{"compound": "monoclinic NiPtSi2", "space_group": "P21/m", "system": "(111) surface plane", "method": "RPBE", "non-dissociative H2 adsorption energy with the RPBE functional [eV]": -0.22}
{"compound": "orthorhombic Ni6SnSb", "space_group": "Pmmn", "system": "(001) surface plane", "method": "RPBE", "non-dissociative H2 adsorption energy with the RPBE functional [eV]": -0.11}
{"compound": "tetragonal NiCu6Ge", "space_group": "P4/mmm", "system": "(112) surface plane", "method": "RPBE", "non-dissociative H2 adsorption energy with the RPBE functional [eV]": -0.26}